Computed values

Formula  Case  Method  Remark  Result
wurtzite GaN alloyed with Mg and Nb at 8.33% and 4.17% of the cation sites, respectively  σ = 0, single SQS configuration, Ga42Mg4Nb2N48  r²SCAN  the same calculation in r2SCAN+rVV10 missed its lab check  high-frequency relative permittivity ε_∞ perpendicular to c 5.49; ion-clamped dielectric constant parallel to c 5.68
amorphous In-Ga-Zn oxide (In:Ga:Zn = 1:3:2)  O atom (neighbours Ga at 1.85 Å (which has 4 O), Ga at 1.88 Å (4 O), In at 2.12 Å (5 O); 3.12 Å from the defect) at an O vacancy (charge +2; the missing O was bonded to 1 In and 2 Ga; nearest metals Ga at 2.2 Å, In at 2.6 Å, Ga at 3.0 Å, Zn at 3.4 Å and In at 3.5 Å), 1 eV broadening, energy scale calibrated to ZnO's measured peak  LAK with a full core hole on r2SCAN geometries  such values missed their lab check; a learned potential made the glass; includes a lasting rearrangement of the glass  O K-edge absorption onset at a cross section of 0.25 Mb 532.22 eV; spectral centroid E_c of the oxygen K-edge absorption in the range 528 to 548 eV 538.79 eV; energy of the 1st of 4 peaks in the oxygen K-edge X-ray absorption spectrum 535.3 eV; photon energy of O K-edge absorption peak 2 of 4 537.1 eV; E_peak (O K-edge absorption, peak 3 of 4) 539.4 eV; position of the 4th of 4 absorption peaks at the O K edge 544.9 eV
zinc-blende ZnSe  N interstitial defect (N(i))  HSE  a lower state may be missing; this method missed its lab check  highest stable defect charge state 1 e; minimum stable charge state -1 e
gas-phase dissociative electron attachment e⁻ + InMe2(CF3) → InMe(CF3)⁻ + CH3  -  B2GP-PLYP-D3(BJ)//ωB97X-D3(BJ)  not checked against measurements  thermodynamic threshold (T = 0 K) 0.56 eV
a-In2O3  O atom (neighbours In at 2.05 Å (which has 5 O), In at 2.09 Å (5 O), In at 2.17 Å (5 O); 2.78 Å from the defect) at an O vacancy (charge +2; the missing O was bonded to 4 In; nearest metals In at 2.1 Å, In at 2.2 Å, In at 2.9 Å, In at 3.0 Å and In at 3.9 Å), broadening of 1 eV, energy axis shifted so the ZnO peak matches experiment  LAK with a full core hole on r2SCAN geometries  not checked against measurements; a learned potential made the glass  O K-edge absorption cross section at the 1st of 4 peaks 1.16 Mb; oxygen K-edge photoabsorption cross section at peak 2 of 4 0.76 Mb; peak absorption cross section σ_peak at the oxygen K edge (3rd peak out of 4) 0.44 Mb; photoabsorption cross-section σ at O K-edge peak 4 of 4 0.42 Mb
In-Zn-O in the amorphous phase (In:Zn at. ratio 1:2)  In atom (bonded to 6 O; 3.96 Å from the defect) at an O vacancy holding one H (charge -1; as H on metal; the missing O was bonded to 4 In; nearest metals In at 1.9 Å, In at 2.2 Å, In at 2.3 Å, In at 2.7 Å and Zn at 2.9 Å)  HSE06 on r2SCAN geometries  such values missed their lab check, which had only other elements; a learned potential made the glass; it may ionize in a larger cell; metals trap two of the electrons, and in HSE06 such forms are almost never as stable as charge +1  C_Q(¹¹⁵In) -149 MHz
a-InGaZnO4  O atom (bonded to 4 Zn; 3.27 Å from the defect) at an O vacancy (charge +2; the missing O was bonded to 2 In and 2 Zn; nearest metals Zn at 2.2 Å, In at 2.4 Å, In at 2.4 Å, Ga at 3.0 Å and Zn at 3.5 Å)  r²SCAN  such values missed their lab check; a learned potential made the glass; includes a lasting rearrangement of the glass  ¹⁷O quadrupolar coupling constant C_Q 2.82 MHz; EFG asymmetry parameter η 0.64
gas-phase reaction Ni(C2Me2)(CO)3 → Ni(CO)3 + butyne  C2Me2: 2-butyne, butyne: 2-butyne  a collision-limit estimate on ωB97M-V//PBE0-D3(BJ)  not checked against measurements; at the collision or kT/h limit  log10 of an upper bound on the high-pressure rate constant in s⁻¹ at 400 °C 13.1
bond scission of adsorbed CH3C(CH)OH that gives CH3C(C)OH* and H* on copper (111)  -  harmonic transition-state theory on r2SCAN+rVV10//rev-vdW-DF2  the same calculation in rev-vdW-DF2 missed its lab check on barriers  log10 k_fwd (s⁻¹) at 200 °C 4.6; log10 k_fwd (s⁻¹) at 300 °C 6.1; log10 k_fwd (s⁻¹) at 400 °C 7.1; log10 of the reverse reaction rate per site in s⁻¹ at unit coverages and 300 °C 6.9
non-crystalline In–Ga–Zn oxide with [In]:[Ga]:[Zn] = 1:1:2  O atom (bonded to 1 In and 3 Zn; to 2 In and 2 Zn without the defect; 3.05 Å from the defect) at an O vacancy holding two H (charge 0; as two H on metals; the missing O was bonded to 3 In and 1 Zn; nearest metals In at 2.1 Å, Zn at 2.3 Å, In at 2.5 Å, In at 2.6 Å and Zn at 3.4 Å)  LAK on r2SCAN geometries  such values missed their lab check; a learned potential made the glass; includes a lasting rearrangement of the glass  ¹⁷O quadrupolar coupling constant C_Q -2.73 MHz
electron-induced dipolar dissociation of gaseous SnHF2 into F⁻ and SnHF⁺  -  CCSD(T)//ωB97X-D3(BJ)  not checked against measurements  thermodynamic threshold (T = 0 K) 9.57 eV
the second intermediate in the aqueous cleavage of the Si-O bond of Si-OH at a corner of the cage Si4O6, whose other corners bear H (a cluster model of SiO2) by HF with H3O⁺  3 further explicit waters, etchant at 1 mol/L, its parts already together, associative path; at this point: adduct  ωB97M-V/SMD//B3LYP-D4  -  bond order (Wiberg) of the Si–O linkage to the departing fragment 0.43; intrinsic atomic orbital (IAO) charge on the Si center 1.94 e; IAO partial charge of the leaving oxygen atom -0.69 e; new-bond Si–F Wiberg index 0.63
gas-phase reaction WCl5(NHtBu) → WCl5 + NHtBu  -  CCSD(T)//PBE0-D3(BJ)  not checked against measurements; spin-orbit coupling is treated only roughly  bond dissociation enthalpy, ΔH_298 220.6 kJ/mol
interstitially dissolved hydrogen just under the stepped (211) face of iridium  areal hydrogen concentration 1.4 nm⁻², lowest-energy configuration with the atom in the first 2.15 Å below the surface  r2SCAN+rVV10 on rescaled rev-vdW-DF2 geometries  the same calculation in rev-vdW-DF2 missed its lab check on pure metals  H solution energy relative to half a gas-phase H2 molecule (negative if exothermic) 0.76 eV; relative energy vs. surface H 1.65 eV
aqueous cleavage of the Si-O bond of Si(CH3)3-OSi(OH)3 (a cluster model of a silylated oxide or low-k film) by NH2OH (by its O)  direct reaction in 1 M etchant without forming an adduct, 3 extra explicit solvent waters  PBE0-D3(BJ)/SMD//B3LYP-D4  this method missed its lab check; a lower path may exist  ΔG‡(25 °C, largest rise from reactants or any earlier minimum) 121.4 kJ/mol; log10 of the Eyring rate constant per bond (s⁻¹) at 25 °C and 1 M etchant -8.5
otherwise H-terminated Si(001)-(2×1) with rebonded SB steps  reaction Cl* + H* → HCl(g) (recombinative desorption) at two neighbouring rebonded atoms at a step's foot (Ge-Cl and Ge-H), 4.73 nm² simulation cell  r2SCAN+rVV10  -  ZPE contribution to the reaction energy, taken to the separated products -0.06 eV